DFT results

Q: What does PBEsol on rescaled r²SCAN geometries give for a free-standing (10-10) slab, 1.14 nm thick, of Al3 Cu2 (space group P-3m1, no. 164) (10 atomic layers, both faces Al-terminated) (remark: this method missed its lab check on elements' work functions)?
A: The electron work function is 4.39 eV.

Q: What does RPBE on rescaled r²SCAN geometries give for a free-standing 1.96 nm thick (111) film of Al2Sc (space group Fd-3m) (17 atomic layers, both faces Al-terminated and cut 1.64 Å above the next Sc layer) (remark: this method missed its lab check on elements' work functions)?
A: The electron work function is 4.23 eV.

Task: estimate the RPBE on rescaled r²SCAN geometries result for a free-standing 0.37 nm thick (010) film of Ni2Si (space group Pnma) (2 atomic layers) (remark: this method missed its lab check on elements' work functions).
Answer: electron work function 4.61 eV

Q: What does r²SCAN+rVV10 give for one In atom on free-standing graphene with a single C vacancy under 4% biaxial tensile strain (where it lands, in a periodic sheet of 71 atoms)?
A: The E_vac − E_F on the atom's side is 4.60 eV.

Task: estimate the DFT-r2SCAN result for a free-standing (100) slab, 1.32 nm thick, of tantalum mononitride (space group Fm-3m, no. 225) (6 atomic layers) (remark: this method missed its lab check on elements' work functions).
Answer: electron work function 3.03 eV

Q: What does rev-vdW-DF2 give for adsorbed chlorine atoms on the Al-terminated D0₂₃-ZrAl3(110) surface (1.47 nm² cell)?
A: The Φ at 0.7 adsorbates per nm² is 4.30 eV, the Bader net charge per adsorbed species (mean) at 0.7/nm² is -0.88 e, the Φ at 2.7 adsorbates per nm² is 4.62 eV, the Bader net charge per adsorbed species (mean) at 2.7/nm² is -0.88 e, the Φ at 4.1 adsorbates per nm² is 4.81 eV and the Bader net charge per adsorbed species (mean) at 4.1/nm² is -0.87 e.

Task: estimate the DFT-r2SCAN result for a free-standing (0001) slab, 1.28 nm thick, of tungsten carbide (space group P-6m2, no. 187) (9 atomic layers, both faces W-terminated, with 6.8 Cl atoms/nm² adsorbed in an ordered layer on the top face) (remark: this method missed its lab check on elements' work functions).
Answer: mean work function φ (upper and lower surfaces) 4.27 eV

Task: estimate the RPBE//r²SCAN+rVV10 result for cobalt (0001) surface, bare before adsorption, with 4.8 × 10¹⁴ H atoms/cm² adsorbed (0.63 nm² cell) (remark: r2SCAN+rVV10 missed its lab check on level shifts).
Answer: E_vac − E_F 4.79 eV and work function change upon surface modification -0.04 eV

Q: What does rev-vdW-DF2 give for SiH adsorbed on Rh(100) (1.16 nm² cell) (remark: lies above a mixture of thinner and denser layers in rev-vdW-DF2)?
A: The Φ at 2.6 adsorbates per nm² is 5.25 eV and the Bader net charge per adsorbed species (mean) at 2.6/nm² is 0.69 e.

Task: estimate the PBEsol on rescaled r²SCAN geometries result for a free-standing (11-20) slab, 1.4 nm thick, of Al3 Ni2 (space group P-3m1, no. 164) (7 atomic layers) (remark: this method missed its lab check on elements' work functions).
Answer: electron work function 4.79 eV

Task: estimate the rev-vdW-DF2//r²SCAN+rVV10 result for ruthenium (10-10) surface, bare before adsorption, with 17.4 × 10¹⁴ F atoms/cm² adsorbed (0.92 nm² cell) (remark: a rebuilt layer, which a real surface needn't reach; its electronic state is in doubt; r2SCAN+rVV10 missed its lab check on level shifts; r2SCAN+rVV10's magnetism here may be an artefact).
Answer: E_vac − E_F 7.48 eV and work function change upon surface modification 2.46 eV

Task: estimate the RPBE on rescaled r²SCAN geometries result for a free-standing (100) slab, 0.79 nm thick, of platinum dialuminide (space group Fm-3m, no. 225) (5 atomic layers, both faces Al-terminated) (remark: this method missed its lab check on elements' work functions).
Answer: electron work function 3.76 eV

Task: estimate the PBEsol on rescaled r²SCAN geometries result for a free-standing (001) slab, 1.23 nm thick, of palladium monosilicide (space group Pnma, no. 62) (16 atomic layers, both faces Si-terminated and cut 0.73 Å above the next Pd layer) (remark: this method missed its lab check on elements' work functions).
Answer: electron work function 4.62 eV

Task: estimate the DFT-r2SCAN result for a free-standing 1.12 nm thick (110) film of W (space group Im-3m) (5 atomic layers, with 7 Cl atoms/nm² adsorbed in an ordered layer on the top face) (remark: this method missed its lab check on elements' work functions).
Answer: mean work function φ (upper and lower surfaces) 4.62 eV

Q: What does DFT-r2SCAN give for a free-standing (001) slab, 0.57 nm thick, of tantalum phosphide (space group I41md, no. 109) (4 atomic layers, unlike faces with the top one Ta-terminated, with 9 Cl atoms/nm² adsorbed in an ordered layer on the top face) (remark: this method missed its lab check on elements' work functions)?
A: The mean work function φ (upper and lower surfaces) is 5.29 eV.

Q: What does rev-vdW-DF2 give for an adlayer of EtCp on Al-terminated NiAl(100) (1.49 nm² cell)?
A: The Φ at 2.7 adsorbates per nm² is 3.42 eV, the Bader net charge per adsorbed species (mean) at 2.7/nm² is -2.05 e, the Φ at 3.3 adsorbates per nm² is 3.37 eV, the Bader net charge per adsorbed species (mean) at 3.3/nm² is -1.55 e, the Φ at 4.0 adsorbates per nm² is 3.65 eV and the Bader net charge per adsorbed species (mean) at 4.0/nm² is -1.37 e.

Q: What does DFT-r2SCAN give for a free-standing (110) slab, 1.14 nm thick, of tungsten disilicide (space group I4/mmm, no. 139) (5 atomic layers, with 5.6 Cl atoms/nm² adsorbed in an ordered layer on the top face) (remark: this method missed its lab check on elements' work functions)?
A: The mean work function φ (upper and lower surfaces) is 5.06 eV.

Q: What does rev-vdW-DF2 give for SiF adsorbed on Ir(100) (1.19 nm² cell) (remark: at best metastable in rev-vdW-DF2; a forced packing, past saturation)?
A: The Φ at 14.3 adsorbates per nm² is 5.90 eV and the Bader net charge per adsorbed species (mean) at 14.3/nm² is 1.16 e.

Q: What does PBEsol on rescaled r²SCAN geometries give for a suspended 0.45 nm diameter [110]-oriented nanowire of Al1 Os1 (space group Pm-3m, no. 221) (5 atoms per repeat, as Al3Os2) (remark: this method missed its lab check on elements' work functions; partly reconstructed from the ideal cut)?
A: The electron work function is 4.14 eV.

Q: What does PBEsol on rescaled r²SCAN geometries give for a suspended 0.83 nm diameter [100]-oriented nanowire of purple gold (space group Fm-3m, no. 225) (18 atoms per repeat, as Al12Au6) (remark: this method missed its lab check on elements' work functions)?
A: The electron work function is 4.21 eV.

Q: What does DFT-r2SCAN give for a free-standing (0001) slab, 0.87 nm thick, of tantalum disilicide (space group P6222, no. 180) (4 atomic layers) (remark: this method missed its lab check on elements' work functions)?
A: The electron work function is 4.17 eV.

Task: estimate the RPBE//r²SCAN+rVV10 result for silver (100) surface, bare before adsorption, with 18.1 × 10¹⁴ O atoms/cm² adsorbed (1.33 nm² cell) (remark: a rebuilt layer, which a real surface needn't reach; r2SCAN+rVV10 missed its lab check on level shifts; the slab may be too thin).
Answer: E_vac − E_F 5.24 eV and work function change upon surface modification 1.20 eV

Task: estimate the rev-vdW-DF2 result for an adlayer of atomic O on Al/Ru-terminated RuAl(110) (1.01 nm² cell).
Answer: Φ at 1.0 adsorbates per nm² 5.04 eV, Bader net charge per adsorbed species (mean) at 1.0/nm² -1.18 e, Φ at 3.9 adsorbates per nm² 5.42 eV, Bader net charge per adsorbed species (mean) at 3.9/nm² -1.46 e, Φ at 5.9 adsorbates per nm² 5.68 eV and Bader net charge per adsorbed species (mean) at 5.9/nm² -1.34 e

Task: estimate the PBEsol on rescaled r²SCAN geometries result for a free-standing (111) slab, 1.85 nm thick, of titanium aluminide (space group P4/mmm, no. 123) (indices of the four-atom cell, 8 atomic layers) (remark: this method missed its lab check on elements' work functions).
Answer: electron work function 4.39 eV